amorphous HfO2 with 6.7 OH per nm², carrying the product of O-H* + Ru(C6H6)(chd) → O-Ru(C6H6)(chd·H)*, H2 adsorbed, 1.19 nm² cell / transition-state theory on HSE06-D3(BJ)//r²SCAN+rVV10 (remark: not checked against measurements; one patch of a glass that a learned potential made) / Arrhenius activation energy of molecular desorption at 250 °C 0.06 eV / log10 of the first-order rate constant for molecular desorption in s⁻¹ at 150 °C 12.0 / log10 of the first-order rate constant for molecular desorption in s⁻¹ at 250 °C 12.2 / log10 of the first-order rate constant for molecular desorption in s⁻¹ at 350 °C 12.3 / log10 of the first-order rate constant for molecular desorption in s⁻¹ at 450 °C 12.3